{"compound": "hafnium tungstate", "space_group": "P-3m1, trigonal", "method": "r2SCAN+rVV10", "remark": "has imaginary modes", "maximum imaginary frequency in the phonon spectrum (given as negative) [cm-1]": -20, "maximum phonon frequency [cm-1]": 1059}